First-principles data

Crystal  Symmetry  Method  Remark  Formation energy from the elements [eV atom⁻¹]
Cd2Zn3Se2Te3  R3m  DFT-LDA  -  -0.45
ordered CaHf0.5Zr0.5Sb2  No. 10  DFT-LDA  doubtful: it includes the strain energy of another functional's geometry  -0.82
GaAlTe2Se  No. 9  PET-MAD-S 1.6+D3(BJ) (machine-learned potential)  -  -0.59
TiVInC  No. 164  DFT (PBEsol)  -  -0.60
V5Si  No. 166  hybrid DFT (HSE06)  -  -0.22
WGaS4  No. 12  SevenNet-0 (machine-learned potential)  -  -0.50
CaLaS2  No. 123  DFT (r2SCAN)  -  -2.42
VRuIrPt  No. 47  WC  doubtful: it includes the strain energy of another functional's geometry  -0.39